Calculated properties

LC-ωPBE-D3(BJ)/SMD//B3LYP-D4 predicts that aqueous Ge-Si scission with OH⁻ as the etching species (Ge(SiH₃)₃-SiH₃ cluster for SiGe) (3 further explicit waters, etchant at 1 mol/L, direct path with no adduct) (remark: this method missed its lab check; in ωB97M-V/SMD it lies below a neighboring minimum, so is no barrier from that side) has a Gibbs energy of the first transition state relative to the separated reactants (Ge-O forms and Ge-Si breaks, 25 °C) of 131.2 kJ/mol. r2SCAN+rVV10 gives the point defect Siᵢ in wurtzite cadmium(II) sulfide a distance from the Si atom to its nearest neighbour, S (charge +2) of 2.37 Å, a distance from the Si atom to its nearest neighbour, S (charge +1) of 2.22 Å and a distance from the Si atom to its nearest neighbour, S (charge 0) of 2.24 Å. ωB97X-D3(BJ) predicts that the gas-phase reaction Ga(CH₃)₃ + CH₃OH → Ga(CH₃O)(CH₃)₂ + CH₄ has an activation entropy at 298 K and 1 bar (from separated reactants, singlet path) of -161.0 J/(mol K) and a zero-point contribution to the activation enthalpy (from separated reactants, singlet path) of -3.7 kJ/mol. r2SCAN+rVV10 predicts that one HCl molecule in CH₂-bridged OSG (SiCOH) with CH₂ at 25% of the bridging sites (modeled as Si₃₂C₁₆O₄₈H₃₂) (at one cell's lowest site, centred 2.99 Å from the nearest atom of the undisturbed glass, closest contact H to O 1.77 Å) (remark: not checked against measurements; the glass is a bond-switching model) has a solution energy (from the free gas, negative if bound) of -0.51 eV and a zero-point correction to the solution energy of 0.05 eV.